DFT results

formula & symmetry & system & functional & modulus of rigidity [GPa] & Young modulus [GPa] \\
\hline
RhIrSb$_{2}$ & P2$_{1}$/m & nonmagnetic calculation & r²SCAN & 64 & 167 \\
CaIr$_{2}$B$_{2}$ & Fddd & - & PBE & 60 & 162 \\
LaCoSi & I4$_{1}$md & - & PBE & 31.1 & 84 \\
Ba$_{4}$Mo$_{9}$S$_{22}$ & Cm & - & r2SCAN+rVV10 & 21 & 56 \\
LaYOs4B4 & F222 & - & r²SCAN & 63 & 172 \\
CsInTe$_{2}$ & I4/mcm & - & r2SCAN+rVV10 & 12 & 29 \\
Li$_{2}$FeTiO$_{4}$ & Cm & - & r2SCAN+U & 77 & 187 \\
CsInSb$_{2}$ & C2/m & - & r2SCAN+rVV10 & 15 & 36 \\